DFT results

We ran r2SCAN with spin–orbit coupling on electrons in LiSr2Ge3 (Fmmm) (remark: The undoped crystal's own electrons and holes change the coefficient by 10 μV/K or more up to 10²¹ per cm³ at 300 K, up to 10²¹ at 600 K and up to 10²¹ at 900 K, and the second set's often at heavier doping and lower temperature too. Those values hang on the overlap, and on giving electrons and holes the same relaxation time. r2SCAN can close a real gap. HSE06 gives these bands no gap) and found that its Seebeck coefficient at 600 K and a carrier concentration of 1e+18 cm⁻³ is -19 uV/K, its Seebeck coefficient at 600 K and a carrier concentration of 1e+19 cm⁻³ is -20 uV/K, its Seebeck coefficient at 600 K and a carrier concentration of 1e+20 cm⁻³ is -23 uV/K and its Seebeck coefficient at 600 K and a carrier concentration of 1e+21 cm⁻³ is -43 uV/K.
We ran HSE06 with spin–orbit coupling on holes in the valence band of zirconium tetrafluoride (P2$_{1}$/c) (remark: The holes are so heavy that they may hop rather than move in bands, which the calculation assumes) and found that its Seebeck coefficient at 600 K and a carrier concentration of 1e+18 cm⁻³ is 887 uV/K, its Seebeck coefficient at 600 K and a carrier concentration of 1e+19 cm⁻³ is 689 uV/K, its Seebeck coefficient at 600 K and a carrier concentration of 1e+20 cm⁻³ is 490 uV/K and its Seebeck coefficient at 600 K and a carrier concentration of 1e+21 cm⁻³ is 292 uV/K.